compound	space group	theory	magnetic moment per atom [μ_B/atom]
vanadium chromium gallium nitride (V7CrGa4N4)	P-3m1	r²SCAN	0.0